crystal & symmetry & case & method & remark & result \\
\hline
tetragonal AsFe₅Si & P4/mmm & (001)-plane biaxial strain: -1% & DFT (PBEsol) & - & ε⊥ (normal to the (001) plane) 1.864 % \\
tetragonal AgSr₂ & I4/mmm & using the Ba₂Ag cell parameters & r2SCAN meta-GGA & - & ρ × λ parallel to the c axis 16.48 10⁻¹⁶ Ω m² \\
tetragonal GeSi₃Ti₄Y₄ & I4mm & - & r2SCAN meta-GGA & - & heat of formation -0.75 eV/atom \\
trigonal C₃MoSi₂ & P3m1 & - & HSE06 hybrid DFT & - & D(E) averaged from about 0.2 eV below to about 0.2 eV above EF 0.168 states/eV per atom \\
HfTiSnO6 & P312 & - & HSE06 hybrid DFT & - & heat of formation -2.72 eV/atom \\
NiZnGe & P4/nmm & - & SG4 & without LO-TO splitting & highest-frequency Γ mode without LO–TO splitting 246 cm^-1 \\
hexagonal TeZr & P6₃mc & - & r2SCAN meta-GGA & - & E − E(P6̄m2) 581.1 meV atom⁻¹ \\
MgY3N & Pm-3m & - & r2SCAN meta-GGA & - & heat of formation -0.85 eV/atom \\